Computed values

Task: estimate the r²SCAN+rVV10 result for a 5-atom Rh cluster on Cu(100) (lowest flat-lying form) (remark: the program warned about an electronic state).
Answer: shortest Rh-Rh distance within the cluster 2.47 Å, shortest distance to a surface Cu atom 2.49 Å, net Bader charge on the cluster -0.82 e, net Hirshfeld spin moment on the cluster 4.3 μB and adhesion energy against the free cluster frozen in this shape (positive if bound) 13.31 eV

Q: What does r²SCAN+rVV10 give for Rh_6 cluster on the clean ZrN(100) surface (lowest heaped or upright form)?
A: The shortest Rh-Rh distance within the cluster is 2.58 Å, the shortest distance to a surface N atom is 1.98 Å, the net Bader charge on the cluster is -2.76 e, the net Hirshfeld spin moment on the cluster is 0.0 μB and the adhesion energy against the free cluster frozen in this shape (positive if bound) is 17.91 eV.

Q: What does r²SCAN+rVV10 give for a 2-atom Rh cluster on bare bixbyite In2O3(111) (lowest form found, including any reaction with the surface) (remark: it reacts with the surface, and a lower structure may well be missing)?
A: The shortest Rh-Rh distance within the cluster is 2.57 Å, the shortest distance to a surface O atom is 1.83 Å, the net Bader charge on the cluster is 0.62 e, the net Hirshfeld spin moment on the cluster is 0.7 μB and the adhesion energy against the free cluster frozen in this shape (positive if bound) is 5.00 eV.

Task: estimate the GGA-PBEsol result for Rh5 cluster on Rh(111) (lowest flat-lying form) (remark: its magnetic state differs between methods).
Answer: shortest Rh-Rh distance within the cluster 2.55 Å, shortest distance to a surface Rh atom 2.52 Å, net Bader charge on the cluster -0.04 e, net Hirshfeld spin moment on the cluster 0.0 μB and adhesion energy against the free cluster frozen in this shape (positive if bound) 14.13 eV

Q: What does r²SCAN+rVV10 give for a 2-atom Rh cluster on α-cristobalite SiO2(101) with 4.9 F per nm² (lowest flat-lying form) (remark: the flat form isn't level)?
A: The shortest Rh-Rh distance within the cluster is 2.21 Å, the shortest distance to a surface O atom is 2.49 Å, the net Bader charge on the cluster is 0.09 e, the net Hirshfeld spin moment on the cluster is 4.0 μB and the adhesion energy against the free cluster frozen in this shape (positive if bound) is 0.55 eV.

Q: What does r²SCAN+rVV10 give for Rh_6 cluster on monolayer MoTe2 (lowest flat-lying form) (remark: the flat form isn't level)?
A: The shortest Rh-Rh distance within the cluster is 2.50 Å, the shortest distance to a surface Te atom is 2.44 Å, the net Bader charge on the cluster is -1.10 e, the net Hirshfeld spin moment on the cluster is 3.3 μB and the adhesion energy against the free cluster frozen in this shape (positive if bound) is 9.80 eV.

Task: estimate the r²SCAN+rVV10 result for Rh_5 supported on the 0.25 ML (2×2) phase of hcp-bound O on Ru(0001) (lowest heaped or upright form) (remark: the program warned about an electronic state; the slab's magnetism may be an artefact).
Answer: shortest Rh-Rh distance within the cluster 2.45 Å, shortest distance to a surface O atom 2.01 Å, net Bader charge on the cluster 0.38 e, net Hirshfeld spin moment on the cluster 3.3 μB and adhesion energy against the free cluster frozen in this shape (positive if bound) 10.23 eV

Q: What does r²SCAN+rVV10 give for a cluster of 6 Rh atoms on TiN(111) where the next N layer is replaced in full by O (lowest flat-lying form) (remark: its magnetic state differs between methods; an idealized termination)?
A: The shortest Rh-Rh distance within the cluster is 2.38 Å, the shortest distance to a surface O atom is 2.04 Å, the net Bader charge on the cluster is 1.53 e, the net Hirshfeld spin moment on the cluster is 7.5 μB and the adhesion energy against the free cluster frozen in this shape (positive if bound) is 4.67 eV.

Task: estimate the r²SCAN+rVV10 result for Rh_4 cluster on monolayer MoS2 (lowest flat-lying form).
Answer: shortest Rh-Rh distance within the cluster 2.86 Å, shortest distance to a surface S atom 2.13 Å, net Bader charge on the cluster 0.65 e, net Hirshfeld spin moment on the cluster 3.1 μB and adhesion energy against the free cluster frozen in this shape (positive if bound) 8.20 eV

Q: What does r²SCAN+rVV10 give for a 2-atom Rh cluster on chlorinated monoclinic HfO2(-111), with 2.3 terminal Cl and 6.9 bridging Cl per nm² (lowest form found, including any reaction with the surface) (remark: an atom lies within the surface; it reacts with the surface, and a lower structure may well be missing)?
A: The shortest Rh-Rh distance within the cluster is 2.60 Å, the shortest distance to a surface O atom is 2.11 Å, the net Bader charge on the cluster is 0.09 e, the net Hirshfeld spin moment on the cluster is 0.0 μB and the adhesion energy against the free cluster frozen in this shape (positive if bound) is 5.49 eV.

Task: estimate the r²SCAN+rVV10 result for a 3-atom Rh cluster on Ir(111) (lowest heaped or upright form).
Answer: shortest Rh-Rh distance within the cluster 2.31 Å, shortest distance to a surface Ir atom 2.46 Å, net Bader charge on the cluster 0.17 e, net Hirshfeld spin moment on the cluster 1.3 μB and adhesion energy against the free cluster frozen in this shape (positive if bound) 8.00 eV

Q: What does r²SCAN+rVV10 give for Rh_5/α-Al2O3(0001) (clean surface) (lowest heaped or upright form)?
A: The shortest Rh-Rh distance within the cluster is 2.34 Å, the shortest distance to a surface O atom is 2.12 Å, the net Bader charge on the cluster is -0.23 e, the net Hirshfeld spin moment on the cluster is 4.8 μB and the adhesion energy against the free cluster frozen in this shape (positive if bound) is 5.66 eV.